intermetallic Gd3Co2Sn7 (space group No. 2) by PBE+U => formation energy -0.45 eV per atom
anti-rutile dititanium nitride, uniaxial strain ∥ [100]: -3% by DFT (PBE) (remark: without LO-TO splitting) => highest zone-center phonon 631 cm⁻¹